formula, space group, case, functional, remark, result
HfTa2Mo2C5, "C2/m, monoclinic", -, r2SCAN+D3(BJ), doubtful, DOS near EF (about ±0.2 eV) 0.262 states/eV per atom
AgAlCl4, C2/m, "sheet, 1 layer", HSE06@PBE, -, calculated minimum direct band gap 4.941 eV
Mg2CdZn3O6, C2, -, MACE-MPA-0 (machine-learned potential), -, isotropic aggregate VS 2.752 km s⁻¹; Debye temperature derived from elastic moduli 392.0 K
ordered Ba0.5Sr1.5ZrO4, "Amm2, orthorhombic", -, DFT (r2SCAN), -, cell volume per atom 15.9 Å^3/atom
AlSiGeTaO8, "I-4m2, tetragonal", -, DFT (LDA), -, D_calc 6.110 g/cm^3; ⟨dNN⟩ 1.724 angstrom; lattice parameter a 6.228 angstrom; c lattice constant 6.118 angstrom; average distance from Si to its 4 nearest neighbors 1.612 angstrom; average distance from Ge to its 4 nearest neighbors 1.751 angstrom
NbCoPb, "F-43m, cubic", "(110)-oriented surface, 6.3 Å thick layer", DFT-PBE, doubtful: it includes the strain energy of another functional's geometry, surface energy 1.67 J m-2
HfPdAl, "F-43m, cubic", -, DFT-PBEsol, -, cell volume per atom 19.3 Å^3/atom
Al2Cu, "C2/m, monoclinic", "(001)-oriented surface, 18.0 Å thick layer", PET-OMAD-S (machine-learned potential), -, surface energy 0.84 J m-2